PBE predicts that ordered GeTe0.5Se0.5 (11-20) (space group R3m) (10.1 Å thick film) has a CBM depth below vacuum of 4.30 eV.
r²SCAN+D3(BJ) gives Li5NCl2 (11-20) (space group R-3m) (7.2 Å thick film) a CBM depth below vacuum of 1.52 eV.
HSE06@PBE gives the (11-20) surface of HgZnS2 (space group R3m) (4.0 Å film) a CBM depth below vacuum of 3.84 eV.
PBE predicts that chalcopyrite CuInSe2 (110) (6.2 Å thick film) has a CBM depth below vacuum of 4.34 eV. In the lab, CuInSe2 (I-42d) shows an electron affinity of 4.58 eV.
r²SCAN+D3(BJ) predicts that a sheet of ZrNBr (space group Pmmn) (1 layer) has a CBM depth below vacuum of 4.46 eV.
LDA predicts that ordered In0.5Al0.5N (11-20) (space group R3m) (9.9 Å thick film) has a CBM depth below vacuum of 4.62 eV.
HSE06@PBE predicts that rock-salt BaS (001) (19.3 Å thick film) has a CBM depth below vacuum of 1.92 eV. In experiments on BaS (cubic, Fm-3m), the electron affinity is 0.84 eV (800 K).
PBEsol gives the (11-20) surface of ferroelectric LiNbO3 (space group R3c) (7.7 Å film) a CBM depth below vacuum of 4.30 eV. When LiNbO3 (R3c) is measured, the electron affinity is 1.5 eV.
LDA predicts that a sheet of MoWTe4 (space group C2/m) (4 layers) has a CBM depth below vacuum of 4.14 eV.
LDA predicts that a (110)-oriented film of BPC2 (~11 Å thick ({112} of the parent tetragonal lattice)) has a CBM depth below vacuum of 4.82 eV.
RPBE predicts that B3 AlSb (110) (13.1 Å thick film) has a CBM depth below vacuum of 4.10 eV. Measurements on it find an electron affinity of 3.6 eV (single crystal, (110) face, 300 K).
PBEsol predicts that AgCuCl2 (11-20) (space group P3m1) (3.9 Å thick film) has a CBM depth below vacuum of 3.81 eV.
PBE+D3(BJ) gives a 2D sheet of Bi4SSeTe4 (space group C2/m) (number of layers: 1) a CBM depth below vacuum of 4.44 eV.
revPBE predicts that MgSnAs2 (11-20) (space group R3m) (8.6 Å thick film) has a CBM depth below vacuum of 4.29 eV.
PBEsol gives GaTaO4 (110) (space group I4_1/amd) (9.1 Å thick film) a CBM depth below vacuum of 4.24 eV.
rVV10 gives a sheet of Ge2NBr (space group Pmn21) (1 layer) a CBM depth below vacuum of 4.53 eV.